Pd4In [No. 12]; r2SCAN meta-GGA; field gradient Vzz (In) -1.97 ×10²¹ V/m²; field gradient's asymmetry (In) 0.31; quadrupole coupling size (In) 36.8 MHz; highest NQR line (In) 6.09 MHz
Tl2Ca2US6 [C2/m]; r2SCAN+rVV10; field gradient Vzz (U) 5.16 ×10²¹ V/m²; field gradient's asymmetry (U) 0.44
YMnSi [No. 62]; r2SCAN meta-GGA; field gradient Vzz (Si) 1.99 ×10²¹ V/m²; field gradient's asymmetry (Si) 0.32
LaNiIn3 [No. 62]; r2SCAN meta-GGA; field gradient Vzz (La) -7.10 ×10²¹ V/m²; field gradient's asymmetry (La) 0.88; quadrupole coupling size (La) 35.3 MHz; highest NQR line (La) 6.95 MHz; field gradient Vzz (Ni) -1.37 ×10²¹ V/m²; field gradient's asymmetry (Ni) 0.51